Computed values

| crystal | case | theory | remark | result |
|---|---|---|---|---|
| a-InGaZnO₄ at a low density of 4.75 g/cm³ | O atom (neighbours Ga at 1.91 Å (which has 3 O), Zn at 2.09 Å (3 O), In at 2.17 Å (5 O), In at 2.44 Å (6 O); 2.62 Å from the defect) at an O vacancy holding one H (charge 0; as H on metal; the missing O was bonded to 2 Ga and 1 Zn; nearest metals Zn at 1.7 Å, Ga at 1.7 Å, Ga at 2.7 Å, Ga at 3.6 Å and In at 3.8 Å) | HSE06 on r2SCAN geometries | not checked against measurements; a learned potential made the glass; it may ionize in a larger cell; this form is never the stable one in HSE06 | ¹⁷O a_iso -95.0 MHz; ¹⁷O hyperfine coupling Axx (smallest-magnitude principal value) -83.0 MHz; intermediate-magnitude ¹⁷O A-tensor principal component -83.0 MHz; principal ¹⁷O hyperfine coupling constant of largest magnitude -120 MHz |
| low quartz (silicon dioxide) | interstitial hydrogen atom neighboring germanium at the silicon position, charge -1, C1 symmetry, atom: the defect's H, with 1 O as neighbours | DFT (r2SCAN) | the structure may be metastable in r2SCAN | H...O separation to the closest acceptor toward which the O-H bond is directed 1.63 Å; D···A distance (O–H···O, nearest acceptor faced by the bond) 2.61 Å; O-H···O angle to the nearest acceptor that the O-H bond points toward 174 deg |